Calculated properties

Q: What does r2SCAN on HSE06 geometries give for interstitial Ir in wurtzite GaN in P63mc (charge +2, spin 1/2, about Cs symmetry, nucleus: Ga with 4 N at 1.95 to 1.97 Å, 3.64 Å from the atom with the most spin) (remark: this charge is never the stable one; the isotropic part lacks core polarization; in a test radical the isotropic part was over 25% off the all-electron value)?
A: The isotropic hyperfine parameter a(⁶⁹Ga) is 7.75 MHz and the ⁶⁹Ga anisotropic hyperfine parameter b (A∥ = a + 2b) is 0.47 MHz.

Q: What does HSE06 give for the (Ga_As + H_i) complex in zinc-blende gallium monoarsenide (charge 0, spin 1/2, about Cs symmetry, nucleus: Ga with 3 As at 2.43 to 2.45 Å, 1 Ga at 2.57 Å and 1 H at 2.74 Å, 2.57 Å from the atom with the most spin) (remark: the isotropic part lacks core polarization)?
A: The isotropic hyperfine parameter a(⁶⁹Ga) is 317 MHz and the ⁶⁹Ga anisotropic hyperfine parameter b (A∥ = a + 2b) is 69.4 MHz.

Q: What does HSE06 give for Ca on Ga's site next to Zr on Ga's site in beta-Ga2O3 in C2/m (charge +1, spin 1/2, on the Ga site with 6 O at a mean 2.00 Å and the Ga site with 6 O at a mean 2.00 Å, about C1 symmetry, nucleus: Ga with 6 O at 1.94 to 2.08 Å, 4.35 Å from the atom with the most spin) (remark: the isotropic part lacks core polarization)?
A: The isotropic hyperfine parameter a(⁶⁹Ga) is -9.46 MHz and the ⁶⁹Ga anisotropic hyperfine parameter b (A∥ = a + 2b) is 0.78 MHz.